tetragonal PdNi9Al2 (#123), -3% (001) biaxial strain
functional: LDA
DOS near E_F (about ±0.4 eV): 1.174 states/eV per atom
spin polarisation of the electronic states near the Fermi level: -25.28 %
largest local magnetic moment (spin contribution): 0.371 μB

Ga3AlO6 (Cm)
functional: rSCAN
m_e*: 0.28 m₀

monoclinic TiRu2IrO8 (#10), +1.6% [100] uniaxial strain, lateral dimensions fixed
functional: PBE
average nearest-neighbor distance: 1.990 Å
shortest Ru nearest-neighbour distance: 1.976 Å
maximum distance from Ru to its first-shell neighbors: 2.004 Å

monoclinic NbTiN2 (#5), lattice fixed to that of HfTiN2
functional: PBEsol
average nearest-neighbor distance: 2.156 Å
average Nb-site bond length (6 nearest neighbors): 2.215 Å

orthorhombic GaAl2N3 (#71), +2% biaxial strain in (001), no Poisson relaxation
functional: PBE
remark: without LO-TO splitting
top zone-centre optical mode: 604 cm^-1

tetragonal AgCd2CCl (#123)
functional: MACE-MPA-0 (machine-learned potential)
mean atomic volume: 19.3 A^3/atom

rhombohedral CdHgZn3S5 (#160)
functional: SevenNet-l3i5+D3(BJ) (machine-learned potential)
formation enthalpy: -0.67 eV per atom

monoclinic TiTaAl2 (#12), [010] axis strained uniaxially by +1.5%
functional: MACE-MPA-0 (machine-learned potential)
mean atomic volume: 16.4 A^3/atom

trigonal AlGaN2 (#156), [1-100] axis strained uniaxially by -0.5%
functional: PBE
m_e*: 0.23 m₀

cubic Mg3As2 (#224), +2.4% biaxial strain in (001), no Poisson relaxation
functional: PET-OMat-S+D3(BJ) (machine-learned potential)
elastic strain energy: 10.08 meV atom⁻¹
⟨σ_∥⟩ (tension positive): 2.763 GPa

hexagonal CdIn (#187)
functional: CHGNet 0.3.0 (machine-learned potential)
remark: without LO-TO splitting
top zone-centre optical mode: 37 cm^-1

trigonal Sn5Si3 (#156)
functional: GFN1-xTB (tight binding)
bulk modulus K: 51 GPa

Al4P2AsSb (Pmm2), +1% uniaxial strain along [010]
functional: r2SCAN
mean atomic volume: 23.2 A^3/atom

cubic Na2WTlF6 (#225)
functional: PBEsol
formation enthalpy: -1.88 eV per atom

LiH2OCl (Cmcm)
functional: HSE06
calculated energy band gap: 6.82 eV

monoclinic HfTi2NiSi4 (#6)
functional: SCAN
DOS near E_F (about ±0.2 eV): 0.527 states/eV per atom

HfTi3O8 (C2/m), +3% biaxial strain in the (100) plane
functional: PBE
calculated direct gap E_g,dir: 2.010 eV

rhombohedral Na2HCl (#166)
functional: LDA
single-crystal elastic constant C13: 16.01 GPa
single-crystal elastic constant C33: 50.51 GPa
single-crystal elastic constant C44: 17.95 GPa
ν_VRH: 0.263
polycrystalline P-wave velocity: 4.888 km/s
isotropic aggregate V_S: 2.774 km/s

B1 InAs
functional: LDA
DOS near E_F (about ±0.2 eV): 0.570 states/eV per atom
Fermi-surface average of v_F: 8.597 10⁵ m/s

orthorhombic Ga4AsSb3 (#38), [010] axis strained uniaxially by +1%
functional: SevenNet-0+D3(BJ) (machine-learned potential)
elastic strain energy: 0.367 meV atom⁻¹
uniaxial stress (tension positive): 0.443 GPa

rhombohedral Sr4HgCdGe2 (#166), at 4 GPa
functional: PBEsol
mean atomic volume: 26.3 A^3/atom

orthorhombic CaCdO2 (#51), lattice fixed to that of CaPbO2
functional: LDA
remark: doubtful
DOS near E_F (about ±0.4 eV): 0.023 states/eV per atom
highest phonon frequency at q = 0 for the cell used in the calculation: 328.6 cm^-1

orthorhombic WMo3S8 (#44)
functional: PBE+D3(BJ)
mean atomic volume: 17.3 A^3/atom

monoclinic InGaAl2N4 (#8), [010] axis strained uniaxially by +2.4%
functional: PBEsol
a: 11.81 Å
lattice parameter b: 3.303 Å
c: 5.560 Å
density ρ: 5.099 g/cm^3
average nearest-neighbor distance: 1.933 Å
shortest Ga nearest-neighbour distance: 1.926 Å